Simulation summary

- GeNiSi (space group F-43m), (001) in-plane biaxial strain of -2%: PBEsol mass per unit volume 6.321 g/cm^3, average nearest-neighbor distance 2.388 Å, shortest bond length from Ge to its first coordination sphere 2.388 Å, largest Ge–ligand distance in the first coordination shell 2.388 Å, strain component in the direction normal to (001) 2.656 %
- SnSi3O8 (space group Cmmm): PBEsol mass per unit volume 5.128 g/cm^3, average nearest-neighbor distance 1.814 Å, lattice parameter a 6.058 Å, unit-cell edge length b 6.229 Å, lattice constant c 5.679 Å, Sn-site bond length averaged over the 6 nearest neighbours 2.005 Å
- V3NbO8 (space group Cm), alternating spin-up and spin-down (010) planes: PBEsol mass per unit volume 4.428 g/cm^3, average nearest-neighbor distance 1.843 Å
- SnPb3Te4 (space group P4/mmm): PBE mass per unit volume 7.453 g/cm^3, average nearest-neighbor distance 3.249 Å, lattice parameter a 4.614 Å, lattice constant c 13.09 Å, Te-site bond length averaged over the 6 nearest neighbours 3.266 Å